wurtzite ZnO (P6₃mc), vacant Zn site neighboring substitutional Si on the Zn site (VZn–SiZn), in the most stable geometry along its diffusion pathway by DFT (r2SCAN) (remark: a rival form or path lies close; not checked against measurements) => minimum principal component of the elastic dipole tensor for q = 0 (positive = expansive) -4.6 eV, intermediate eigenvalue of the elastic dipole tensor in charge state 0 (positive for lattice expansion) -3.7 eV, largest eigenvalue of the defect force-dipole tensor at charge 0 (positive when the defect expands the lattice) -1.2 eV
α-Al₂O₃, interstitial H atom (Hᵢ), charge 0, spin 1/2, about S6 symmetry, nucleus: Al with 6 O at 1.85 to 1.97 Å, 3.66 Å from the atom with the most spin, mean of 6 alike by PBEsol on HSE06 geometries (remark: this charge is never the stable one; the isotropic part lacks core polarization) => ²⁷Al Fermi contact coupling A_iso 7.43 MHz, ²⁷Al dipolar hyperfine coupling b (A_∥ = a_iso + 2b) 0.73 MHz
clean Cu(111), pyrrole adsorbed, 0.88 nm² surface unit cell, gas-phase pressure of 10 Pa by transition-state theory on rev-vdW-DF2//r2SCAN+rVV10 (remark: this method missed its lab check on desorption) => log10 of the equilibrium fractional coverage by the intact molecule at 250 °C, ignoring reactions -6.3
InGaZnO₄ (amorphous, quench rate = 3 K/ps), Zn atom (with a share of the trapped electrons; neighbours O at 1.97, 1.98 and 1.99 Å; nearest metal In at 2.58 Å; 1.99 Å from the defect) at an O vacancy (charge 0; the missing O was bonded to 1 In, 1 Ga and 1 Zn; nearest metals In at 1.7 Å, Zn at 2.0 Å, Ga at 2.1 Å, Zn at 2.8 Å and Ga at 3.1 Å) by HSE06 on r2SCAN geometries (remark: such values missed their lab check; a learned potential made the glass; it may ionize in a larger cell) => ⁶⁷Zn quadrupolar coupling constant C_Q 11.0 MHz, asymmetry η_Q of the quadrupole coupling tensor 0.27
clean Mo(110), inhibitor layer of trichloro(propyl)silane (bound by Si(nPr)Cl3 → SiC3H7* + 3 Cl*), A = 1.54 nm², θ = 0.7 molecules nm⁻² by r2SCAN+rVV10 (remark: the first product reacted further) => mean silicon-molybdenum bond length to the surface 2.62 Å, mean Bader charge of the largest adsorbed fragment of a molecule -0.29 e, difference in cell dipole moment, inhibited minus uninhibited surface (positive if its positive end points outward) 0.37 e Å
amorphous-phase Si₂N₂O, reaction Si-O + H2 → Si-H + H-O of one molecule with one Si-O bond, product of the attack on Si with 3 O and 1 N neighbours, at one 1.63 Å bond chosen for a low-lying transition state, the departing O joined to 2 Si at 120° to the bond by r2SCAN+rVV10 (remark: a learned potential made the glass; the attacked bond doesn't fully break) => leaving-group distance d(Si–O_lg) at the attacked Si 1.95 Å, distance between the attacked Si and the attacking H of the molecule 1.48 Å, interatomic distance between the reacting molecule's attacking H and the migrating H 2.26 Å, leaving O–transferred H separation 0.99 Å
NH₂/NH-terminated β-Si₃N₄(0001) (6.0 NH₂ nm⁻², 6.0 NH nm⁻²), reaction N-Hf(NMe2)3* + NH3 → N-Hf(NH2)(NMe2)2* + HNMe2 (co-reactant's ligand exchange; following N-H* + Hf(NMe2)4 → N-Hf(NMe2)3* + HNMe2; the grafted Hf is bonded to one NH and one NH2 of the surface), cell cross-section 1.50 nm² parallel to the surface by HSE06-D3(BJ)//r2SCAN+rVV10 (remark: not checked against measurements) => precursor-state adsorption energy before reaction (negative = bound) -0.73 eV, reaction energy from separated reactants to separated products 0.05 eV, E(separated products, best site found) − E(separated reactants) -0.05 eV, ΔE_rxn from the separated reactants to the adsorbed products, prior to desorption -0.18 eV, energy cost of desorbing the gaseous product from the surface 0.24 eV
SiO₂(0001) α-quartz slab, initially clean with siloxane termination, following replacement of oxygen by fluorine (2.8 O nm⁻², 2 F for each), reaction O(surface) + 2 HF(g) → 2 F(surface) + H2O(g), simulation cell with a 1.44 nm² cross-section parallel to the surface by r2SCAN+rVV10 (remark: not checked against measurements; a rebuilt layer, which a real surface needn't reach) => mean energy of reaction for building up this coverage from zero -1.35 eV, mean ΔE_rxn from 1.4 nm⁻² up to this coverage -0.95 eV